Computed values

Formula & Space group & Case & Method & Directionally averaged hole effective mass (harmonic mean) [m_e] \\
\hline
SiSb$_2$Te$_4$ & R$\bar{3}$m & 2D sheet, 2 layers & DFT (LDA) & 0.344 \\
Pt$_4$ZrS$_5$Se$_5$ & Cm & 2D sheet, 2 layers & r²SCAN+D3(BJ) & 0.933 \\